monoclinic Ru<sub>3</sub>Ga<sub>4</sub> (C2/m), (001) surface plane, 4.8 Å film
functional: DFT-PBEsol
mean nearest-neighbour distance: 2.487 Å
slab thickness between the outermost nuclei: 3.170 Å
shortest interatomic distance: 2.485 Å

tetragonal ThSb<sub>2</sub> (P4/nmm)
functional: DFT-PBEsol
N(E) within ~0.2 eV of E<sub>F</sub>: 0.407 states/eV per atom

BaMg<sub>2</sub>, thin (10-10)-oriented layer, about 11 Å thick, with Na for the outermost Mg
functional: DFT-PBEsol
WF: 2.45 eV

rutile TiO2 (P42/mnm), (100) surface, 11.5 Å film
functional: DFT-HSE06
calculated lowest direct bandgap: 3.600 eV
observed: bulk TiO2 (rutile, P42/mnm): smallest direct gap = 3.2 eV